Crystal & Space group & System & Theory & Bulk elastic modulus [GPa] & expt. \\
\hline
InAlBi2 & P3m1 & on the lattice of InAlSb2 & PET-OMAD-S (machine-learned potential) & 56 & - \\
cubic perovskite yttrium orthoaluminate & - & - & r2SCAN+rVV10 & 226 & YAlO3 (Pnma): bulk modulus 200.4 GPa \\
wurtzite InN & P63mc & - & LDA & 144 & bulk modulus 139 GPa (wurtzite, from measured elastic constants) \\
IrAgRuAl9 & P4mm & - & MACE-MPA-0 (machine-learned potential) & 128 & - \\
Ag (silver) & - & - & r2SCAN & 104 & bulk modulus 100 GPa (fcc) \\
ordered Si0.5Ge0.5 & P3m1 & - & PBEsol & 82 & - \\
BaAl2HfO6 & P4/mmm & - & PBE & 185 & - \\
ordered PbS0.5Se0.5 & R-3m & - & r2SCAN & 55 & - \\
AsCl3 (arsenic trichloride) & P212121 & - & MACE-MPA-0+D3(BJ) (machine-learned potential) & 6 & - \\
AlPd6Au & P4/mmm & - & EAM (force field) & 166 & - \\
Pb2MgS2Se & P3m1 & - & PET-OMAD-S (machine-learned potential) & 56 & - \\
Al2NAs & P-4m2 & - & PBE & 105 & - \\